First-principles data

We ran DFT-r2SCAN on Sn substituting for Bi in Sr4PBiO (I4mm) (1 in 5) (remark: doubtful) and found that its substitution energy is 1.7 eV.
When Ir substituting for Te (6-fold site) in β-As2Te3 (R-3m) (1 in 21) is calculated with DFT (LDA) (remark: doubtful: it includes the strain energy of another functional's geometry), the substitution energy is 0.7 eV.
When a S(O) center (6-fold site) in Sr6NbO8 (I4/mmm) (1 out of 16) is calculated with DFT-r2SCAN, the substitution energy is 3.1 eV.
We ran DFT-HSE06 on a Zr(Cu) center in chalcopyrite copper gallium diselenide (I-42d) (1 out of 8) (remark: doubtful: it includes the strain energy of another functional's geometry) and found that its substitution energy is 1.6 eV.
When Mn substituting for Co in RuCoCu2 (P4/mmm) (1 in 9) is calculated with PET-OMat-S (machine-learned potential), the substitution energy is -0.4 eV.
When Al substituting for Be (site 1 of 2) in BeP2 (C2/c) (1 in 8) is calculated with DFT-r2SCAN (remark: doubtful), the substitution energy is 0.9 eV.
We ran DFT-HSE06 on Cl substituting for Te (4-fold site) in Pt4AgTe8 (I-4m2) (1 in 16) (remark: doubtful: it includes the strain energy of another functional's geometry) and found that its substitution energy is 0.1 eV.
We ran AM05 on a W(Mo) center in NbMoCr4 (F-43m) (1 out of 4) (remark: doubtful: it includes the strain energy of another functional's geometry) and found that its substitution energy is -0.2 eV.
When Li substituting for Ag in Pt6AgIn (P4/mmm) (1 in 4) is calculated with SevenNet-0 (machine-learned potential), the substitution energy is -1.7 eV.
When a Te(S) center (site 2 of 4) in HgZn2S3 (R3) (1 out of 24) is calculated with DFT (LDA) (remark: doubtful: it includes the strain energy of another functional's geometry), the substitution energy is 0.9 eV.
When P substituting for O (next to 2 Ru and 1 W) in RuWO5 (Amm2) (1 in 20) is calculated with DFT-r2SCAN, the substitution energy is 4.0 eV.
When a Zn(In) center in In2MnZr2S6 (C2/m) (1 out of 6) is calculated with DFT-r2SCAN (remark: not the ground state), the substitution energy is 1.1 eV.
When a Si(P) center in Ag3PSe4 (P-43n) (1 out of 4) is calculated with MACE-MPA-0 (machine-learned potential), the substitution energy is -1.4 eV.
When a Fe(Bi) center in Ti4SnBiN2 (P-6m2) (1 out of 4) is calculated with DFT-r2SCAN (remark: doubtful), the substitution energy is -0.1 eV.
We ran DFT-r2SCAN on Ru substituting for Fe in FeGa3 (P42/mnm) (1 in 8) and found that its substitution energy is -1.2 eV.
When a Sn(Al) center (next to 7 Ag and 5 Al) in Ag5Al7 (P2/m) (1 out of 14) is calculated with DFT-PBEsol, the substitution energy is 0.4 eV.
When a Cd(Sr) center in BaSr2AlO4F (I4/mcm) (1 out of 8) is calculated with MACE-MPA-0 (machine-learned potential), the substitution energy is 4.3 eV.
When a Se(S) center (site 4 of 8) in Ta2WSnS8 (P1) (1 out of 16) is calculated with DFT-HSE06 (remark: doubtful: it includes the strain energy of another functional's geometry), the substitution energy is 0.3 eV.
We ran DFT-HSE06 on Ta substituting for Y (12-fold site) in Y4RuIr (C2/c) (1 in 16) and found that its substitution energy is 1.2 eV.
We ran DFT-r2SCAN on a Cd(Ga) center (site 3 of 3) in Ga3AlNAs3 (Pmm2) (1 out of 12) and found that its substitution energy is 0.7 eV.
When a Bi(Te) center in BeCu2SnTe4 (I-4) (1 out of 16) is calculated with DFT-HSE06, the substitution energy is 1.6 eV.
We ran DFT-PBEsol on a Cd(Al) center (site 1 of 3) in AgAl5 (P4/mmm) (1 out of 20) (remark: doubtful) and found that its substitution energy is 0.6 eV.
When a Ba(Sr) center in SrCa2ZnN (Pmmm) (1 out of 6) is calculated with MACE-MPA-0 (machine-learned potential), the substitution energy is 0.4 eV.
When Ga substituting for Hf in HfS3 (P21/m) (1 in 8) is calculated with HSE06+D3(BJ) (remark: doubtful: it includes the strain energy of another functional's geometry), the substitution energy is 5.4 eV.
We ran PET-MAD-S 1.6 (machine-learned potential) on a P(As) center in Ni5SiAs (P4/mmm) (1 out of 4) and found that its substitution energy is -0.9 eV.
When an Y(Ir) center in L10 NbIr (1 out of 16) is calculated with DFT-r2SCAN (remark: doubtful), the substitution energy is 2.4 eV.
We ran DFT-PBEsol on a P(S) center in Ag2MnGeS4 (I-4) (1 out of 16) and found that its substitution energy is 1.2 eV.
When an Au(Cd) center (site 1 of 4) in Cd4Zn2S5Se (P3m1) (1 out of 12) is calculated with DFT-PBEsol, the substitution energy is 1.8 eV.
We ran DFT-r2SCAN on a Sc(In) center in Ti3InS6 (R-3) (1 out of 4) (remark: doubtful) and found that its substitution energy is -2.9 eV.
When In substituting for Sn in SrLa2SnO6 (P21/c) (1 in 4) is calculated with DFT-r2SCAN, the substitution energy is 1.4 eV.
We ran DFT-PBEsol on a Sc(Rh) center in rhodium (1 out of 27) and found that its substitution energy is -2.0 eV.
When a Bi(Sn) center in CdSnPSb (P1) (1 out of 10) is calculated with DFT-HSE06 (remark: doubtful: the cell isn't fully relaxed), the substitution energy is 1.2 eV.